With EV93, we obtain for In1 Ir4 Tl1 U4 in P4/m, no. 83 a N(E) within ~0.4 eV of EF of 1.871 states/eV per atom, a spin polarization near the Fermi level of 52.04 % and a largest atomic spin magnetic moment of 1.528 μ_B. Calculations on Co3 V1 in Pm-3m, no. 221 with r2SCAN+SOC yield a N(E) within ~0.4 eV of EF of 0.794 states/eV per atom. Calculations on Hf6FeTe2 in P31m with DFT-LDA yield a N(E) within ~0.4 eV of EF of 0.726 states/eV per atom. Calculations on Au1 Bi1 Ca1 in R-3m, no. 166 with BLYP yield a N(E) within ~0.4 eV of EF of 0.177 states/eV per atom.